First-principles data

According to DFT (r2SCAN), an O atom (bonded to 3 In; 3.32 Å from the defect) at an O vacancy (charge 0; the missing O was bonded to 2 In and 1 Ga; nearest metals Ga at 1.9 Å, In at 1.9 Å, In at 2.4 Å, Zn at 3.3 Å and Zn at 3.4 Å) in low-density a-InGaZnO<sub>4</sub> model with ρ = 4.75 g·cm⁻³ (remark: such values missed their lab check; a learned potential made the glass; the structure isn't a minimum in HSE06) has a quadrupole coupling C_Q of ¹⁷O of 5.30 MHz and a field-gradient asymmetry η of 0.43.